DFT results

crystal & space group & case & functional & remark & result \\
\hline
Cu6 Ge1 Zn5 & P2/m, no. 10 & (001)-oriented surface, thickness t = 12.7 Å & HSE & - & electron work function 4.65 eV \\
O1 Zn1 & - & Se incorporated on the Zn sublattice (Se_Zn), site fraction 1/18 & PET-OMat-S (machine-learned potential) & - & substitution energy E_sub 4.31 eV \\
C5 Si2 Sn1 & I-4, no. 82 & - & SevenNet-0 (machine-learned potential) & - & E_form 0.46 eV atom⁻¹ \\
GeCu2O4 & Fddd & Li substituting for Ge, 1 in 4 & PBEsol+DMFT & not the ground state & maximum long-time d-shell magnetic moment in the paramagnetic phase 0.518 μB; largest instantaneous d-shell magnetic moment 0.896 μB \\
Ba2NH & P-3m1 & As substituting for N, 1 in 9 & r²SCAN & - & computed largest energy gap near the Fermi level 1.799 eV; computed HOMO-LUMO gap 1.799 eV \\
Co4 Ni1 Pd1 & P3m1, no. 156 & (11-20)-oriented surface, thickness t = 5.1 Å & GGA-PBEsol & doubtful & spin polarization near the Fermi level -76.94 % \\
Bi3 O14 Sb5 & P1, no. 1 & - & GGA-PBEsol & - & 50th-percentile optical transition energy 5.060 eV \\
Ag5 Ca4 Mg1 & P4/mmm, no. 123 & Hf incorporated on the Ca sublattice (Hf_Ca) (8-fold site), site fraction 1/16 & PET-OMat-S (machine-learned potential) & - & substitution energy E_sub 0.92 eV \\
Pt1 Ru1 Ta2 & I4/mmm, no. 139 & - & MACE-MPA-0 (machine-learned potential) & - & wavenumber of the lowest-lying optical phonon at the Brillouin zone centre (negative if imaginary) 92.34 1/cm \\
C2 Cu1 Zr4 & Cmcm, no. 63 & neutral interstitial B (B_i), 28-atom supercell, elemental reference states & rev-vdW-DF2 & doubtful: it includes the strain energy of another functional's geometry & formation enthalpy 1.00 eV \\
Bi1 Mg2 N1 & R-3m, no. 166 & (11-20)-oriented surface, thickness t = 9.9 Å & HSE & doubtful & electron work function 4.26 eV \\
As1 Ga1 In7 Sb7 & Cm, no. 8 & P incorporated on the Sb sublattice (P_Sb) (site 1 of 7), site fraction 1/21 & r²SCAN & - & a-axis lattice constant 7.863 angstrom; cell length b 4.542 angstrom; cell parameter along the c axis 29.82 angstrom; avg. dopant–NN distance (4 neighbors) 2.602 angstrom; volume change per atom -1.311 % \\
Cu2 S1 Sb2 Se1 Te2 & P2/m, no. 10 & - & PBEsol+D3(BJ) & doubtful: it includes the strain energy of another functional's geometry & E_mix (ref. CuSbSeTe and CuSbSTe, both R-3m) 0.587 meV per atom \\
Al3 La1 Mn1 & Pm-3m, no. 221 & - & HSE & - & D(E) averaged from about 0.4 eV below to about 0.4 eV above E_F 0.259 states/eV per atom \\
Hg3 S1 Se7 Zn5 & Pm, no. 6 & neutral native S interstitial (S_i), 32-atom supercell, elemental reference states & rev-vdW-DF2 & doubtful: it includes the strain energy of another functional's geometry & formation enthalpy 1.49 eV \\
Au2GaSb & I-42d & (110) surface, 11.2 Å film & HISS & doubtful: the cells may differ in a second way, such as a distortion that only some of them made, so their differences needn't come from the stated change & electron work function 4.78 eV \\